[DFT (LDA)] Al1 Ga4 In2 P7 (#44): V/N = 21 Å^3/atom